MoF6 adsorbed on bare Mo(110), coverage 0.89 per nm², reacted: split into MoF4 (on Mo) and 2 × F (on Mo), 2 Mo-F bonds opened | r²SCAN+rVV10 (remark: this method missed its lab check; other products may be lower) | E_ads for reactive adsorption from the gas phase (negative if exothermic) -5.95 eV
GaEt3 adsorbed on hydroxylated wurtzite ZnO(0001), with 5.6 bridging OH per nm², coverage 0.92 per nm², reacted: split into GaC4H10 (on O) and C2H5 (on Zn), 1 Ga-C bond opened | r²SCAN+rVV10 (remark: not checked against measurements; the slab has an unscreened polarization field; other products may be lower) | E_ads for reactive adsorption from the gas phase (negative if exothermic) -2.32 eV
Ti(NMe2)4 adsorbed on Si(100)-(2×1), with one F on each dimer atom, coverage 0.85 per nm², reacted: split into TiC6H18N3F (with F from the surface, unbound) and C2H6N (on Si), 1 Ti-N bond opened | r²SCAN+rVV10 (remark: not checked against measurements; other products may be lower) | E_ads for reactive adsorption from the gas phase (negative if exothermic) -1.77 eV
H2O adsorbed on aminated monoclinic HfO2(001), with 3.8 bridging NH2 and 3.8 bridging OH per nm², coverage 0.95 per nm², reacted: split into OH (on Hf) and H (on N), 1 O-H bond opened | HSE06-D3//r²SCAN+rVV10 (remark: not checked against measurements; the surface is metastable, as it has a lower form; other products may be lower) | E_ads for reactive adsorption from the gas phase (negative if exothermic) -1.47 eV
butanal adsorbed on amorphous SiO2 with 4.1 OH per nm², coverage 0.69 per nm², reacted: its O on 1 Si, 1 of its C on 1 O, inserted into a surface bond, and in the surface 1 Si-O bond opened | r²SCAN+rVV10 (remark: this method missed its lab check; one small patch, and a learned potential made the glass; the surface is metastable, as it has a lower form; other products may be lower) | E_ads for reactive adsorption from the gas phase (negative if exothermic) -1.57 eV
H2O2(ads) on clean W(110), coverage 0.88 per nm², reacted: split into 2 × OH (on W), 1 O-O bond opened | r²SCAN+rVV10 (remark: this method missed its lab check; other products may be lower) | E_ads for reactive adsorption from the gas phase (negative if exothermic) -6.57 eV
MoO2Cl2(ads) on clean Cu(100), coverage 0.99 per nm², reacted: split into MoO2Cl (on Cu) and Cl (on Cu), 1 Mo-Cl bond opened | vdW-DF2 (remark: the same calculation in r2SCAN+rVV10 missed its lab check; other products may be lower) | E_ads for reactive adsorption from the gas phase (negative if exothermic) -1.00 eV
CH2 adsorbed on TiN(111), with a full layer of NH in the places of the next N, coverage 1.08 per nm², reacted: CH3 (with H from the surface, on N) | rev-vdW-DF2 (remark: not checked against measurements; an idealized termination; other products may be lower) | E_ads for reactive adsorption from the gas phase (negative if exothermic) -4.45 eV
SiMe3Cl adsorbed on fluorinated bixbyite In2O3(111), with 3.4 bridging F per nm², coverage 0.56 per nm², reacted: split into SiC3H9F (with F from the surface, unbound) and Cl (on In), 1 Si-Cl bond opened | rev-vdW-DF2//r²SCAN+rVV10 (remark: not checked against measurements; other products may be lower) | E_ads for reactive adsorption from the gas phase (negative if exothermic) -1.71 eV
HCl adsorbed on bare rutile TiO2(110), coverage 0.87 per nm², reacted: split into Cl (on Ti) and H (on O), 1 Cl-H bond opened | HSE06-D3//r²SCAN+rVV10 (remark: not checked against measurements; depends on the slab's thickness) | E_ads for reactive adsorption from the gas phase (negative if exothermic) -1.61 eV
SiMe3Cl adsorbed on hydroxylated monoclinic ZrO2(-111), with 4.5 bridging OH per nm², coverage 0.75 per nm², reacted: split into SiC3H9 (on O) and Cl (on Zr), 1 Si-Cl bond opened | r²SCAN+rVV10 (remark: not checked against measurements; other products may be lower) | E_ads for reactive adsorption from the gas phase (negative if exothermic) -1.93 eV
SiH4 on clean RuAl(110), coverage 1.00 per nm², reacted: split into SiH2 (on Ru) and 2 × H (on Ru), 2 Si-H bonds opened | vdW-DF2 (remark: the same calculation in r2SCAN+rVV10 missed its lab check) | E_ads for reactive adsorption from the gas phase (negative if exothermic) -1.51 eV